Q: What does band alignment (HSE06, as a correction to r²SCAN+rVV10) give for the (100) surface of Ga(OH)2F (space group P-1) (remark: about 0.6 eV more on a face of like energy)?
A: The minimum band offset relative to InP (HSE06) is 0.00 eV and the HSE06 conduction band offset relative to InP for the most stable surface is 0.00 eV.